First-principles data

- Ge migration in bulk Ir: RPBE (remark: the same calculation in r2SCAN missed its lab check) activation energy including any defect formation 3.30 eV
- Ti diffusion along the Σ7 (0001) twist grain boundary in hcp Ru: r2SCAN (remark: this method missed its lab check) activation energy including any defect formation (along [3-1-20]) 3.36 eV, activation energy including any defect formation (along [-15-40]) 3.36 eV, activation energy in the easiest direction minus the bulk's -1.70 eV, activation energy in the easiest direction minus the bulk's, plus the segregation energy -2.07 eV
- bulk diffusion of Pt in fcc Rh: r2SCAN (remark: this method missed its lab check) activation energy including any defect formation 3.60 eV
- Si diffusion along a Σ9 symmetric tilt grain boundary in bcc W with (114) boundary plane and [11̄0] tilt axis: PBEsol (remark: the same calculation in r2SCAN missed its lab check; may depend on the cell's width) activation energy including any defect formation (along [22-1]) 4.77 eV, activation energy in the easiest direction minus the bulk's -2.91 eV, activation energy in the easiest direction minus the bulk's, plus the segregation energy -4.47 eV
- intergranular diffusion of Zr along the Σ5 (210)[001] symmetrical tilt boundary in fcc Al: RPBE (remark: the same calculation in r2SCAN missed its lab check) activation energy including any defect formation (along [001]) 1.27 eV, activation energy including any defect formation (along [1-20]) 1.46 eV
- Ta self-diffusion along the Σ7 (321)[-111] symmetric tilt grain boundary in bcc Ta: r2SCAN (remark: this method missed its lab check; metastable, as the host can rebuild around the defect) activation energy including any defect formation (along [-111]) 2.09 eV
- B diffusion along the coincidence interface of Ru(0001) with Ti-terminated TiN(111), matched at 16:13 surface cells, rotated by 13.9°, TiN strained by 0.3% and 0.3%: RPBE (remark: the same calculation in r2SCAN missed its lab check; an idealized interface) activation energy including any defect formation (along [2-1-10]) 1.89 eV, activation energy including any defect formation (along [01-10]) 1.89 eV, activation energy in the easiest direction minus the bulk's 0.22 eV, activation energy in the easiest direction minus the bulk's, plus the segregation energy -0.79 eV
- N diffusion along the Σ3 (111)[1-10] symmetric tilt grain boundary in fcc Cu: PBEsol (remark: the same calculation in r2SCAN missed its lab check) activation energy including any defect formation (along [1-10]) 1.10 eV, activation energy including any defect formation (along [11-2]) 1.10 eV, activation energy in the easiest direction minus the bulk's 0.02 eV, activation energy in the easiest direction minus the bulk's, plus the segregation energy -0.06 eV
- H diffusion along the Σ7 (321)[-111] symmetric tilt grain boundary in bcc Mo: r2SCAN (remark: this method missed its lab check) activation energy including any defect formation (along [-111]) 0.18 eV, activation energy including any defect formation (along [1-45]) 1.00 eV, activation energy in the easiest direction minus the bulk's 0.00 eV, activation energy in the easiest direction minus the bulk's, plus the segregation energy -0.80 eV
- Si self-diffusion along the Σ5 (210)[001] symmetric tilt grain boundary in diamond-cubic Si, q = 0 e: PBEsol (remark: not checked against measurements) activation energy including any defect formation (along [001]) 2.76 eV, activation energy including any defect formation (along [1-20]) 2.76 eV
- N diffusion along the coincident-site Cu(111)/Si₃N₄(0001) heterointerface (β-Si₃N₄), 9:1 supercell match, relative rotation 0°, with the strain (-0.3% and -0.3%) applied to Si₃N₄: PBEsol (remark: the same calculation in r2SCAN missed its lab check; an idealized interface) activation energy including any defect formation (along [-101]) 2.28 eV, activation energy including any defect formation (along [1-21]) 2.28 eV, activation energy in the easiest direction minus the bulk's 1.20 eV, activation energy in the easiest direction minus the bulk's, plus the segregation energy -0.53 eV